First-principles data

- zinc-blende AlAs (space group F-43m), O on As's site, charge -1, Cs symmetry: r²SCAN average distance between the defect O and its 2 neighbouring Al atoms in a supercell of 64 lattice sites sampled at a single k-point 1.849 Å, total spin magnetic moment 0 Bohr magnetons